First-principles data

Within RPBE, carbon as an impurity at the Σ = 11 (332) symmetrical tilt boundary about [1-10] in b.c.c. molybdenum (1.07 solute atoms per nm²) (remark: the same calculation in r2SCAN missed its lab check) is found to have a most negative segregation energy among the sites, from the most stable site in bulk Mo (negative = attractive) of -1.98 eV.